Calculated properties

- InCl (P63/mmc): PBEsol calculated minimum direct band gap 2.284 eV